Q: What does LAK + a Boltzmann-Landauer line model give for a polycrystalline L12 Al3Sc interconnect line with a 0.5 nm nonconducting liner (trench twice as deep as wide, 295 K, diffuse walls, grains as long as the conductor is wide) (remark: not checked against measurements; some of the line model's inputs missed their lab checks; the grain boundaries' resistance may depend on the cell)?
A: The line resistance (8 nm trench width) is 4270 Ω/μm, the line resistance (10 nm trench width) is 2140 Ω/μm, the line resistance (15 nm trench width) is 640 Ω/μm, the line resistance (20 nm trench width) is 281 Ω/μm and the line resistance (50 nm trench width) is 24.5 Ω/μm.

Q: What does PBEsol + a Boltzmann-Landauer line model give for a polycrystalline C54 TiSi2 interconnect line with a 1 nm nonconducting liner (trench twice as deep as wide, 295 K, diffuse walls, grain length a third of the conductor's width) (remark: not checked against measurements; some of the line model's inputs missed their lab checks)?
A: The line resistance (12 nm trench width) is 3530 Ω/μm.